At the a calculation of effective masses (r²SCAN on HSE06's structure, without spin-orbit coupling) level, CuGaGe$_2$P$_4$ in I-4 shows a mean hole mass of 0.37 mₑ, a density-of-states mass of the electrons of 0.34 mₑ, an electron mass in the lightest direction of 0.21 mₑ, an electron mass in the heaviest direction of 0.22 mₑ, an electrons' distance to the next band at their edge of 0.52 eV and a density-of-states mass of the holes of 0.79 mₑ.
At the a calculation of effective masses (r²SCAN on HSE06's structure, without spin-orbit coupling) level, cristobalite-type boron arsenate shows a mean hole mass of 3.16 mₑ, a density-of-states mass of the electrons of 0.66 mₑ, an electron mass in the lightest direction of 0.62 mₑ, an electron mass in the heaviest direction of 0.70 mₑ, an electrons' distance to the next band at their edge of 3.06 eV and a density-of-states mass of the holes of 9.31 mₑ.
At the r²SCAN+rVV10, averaged at 300 K level, MgZn(OH)$_4$ in P-3m1 shows a mean hole mass of 3.24 mₑ.
At the r²SCAN+D4, averaged at 300 K level, hexagonal GST-147 in P-3m1 shows a mean hole mass of 0.14 mₑ. In the lab, it shows a hole mass of 0.46 m_e (conductivity mass, strongly degenerate p-type).